Computed values

With HSE06 hybrid DFT, we obtain for ordered Cs0.5Rb0.5Bi in P2_1/c (temperature: 300) a maximum directional lattice thermal conductivity κ_lat at room temperature (BTE with HSE06 force constants) of 0.32 W/(m K), a κL,avg (300 K, isotopically pure, BTE, HSE06) of 0.25 W/(m K), a HSE06-BTE ratio of four-phonon to total scattering for heat-conducting modes at room temperature of 12.3 %, a thermal-conductivity-weighted median phonon mean free path at room temperature from HSE06 BTE calculations of 10.3 nm, an a-axis lattice thermal conductivity at room temperature (BTE, HSE06) of 0.23 W/(m K) and a lattice thermal conductivity along the b axis at room temperature from the Boltzmann transport equation with HSE06 of 0.32 W/(m K).
With r2SCAN meta-GGA, we obtain for Mn2ZrAl in Fm-3m a site magnetic moment (max.) of 3.37 μ_B, a magnetization of 1.03 T, an absolute spin polarisation at the Fermi level of 26 % and an energy gain of the FM state over the most stable alternative spin configuration of 55 meV per magnetic atom.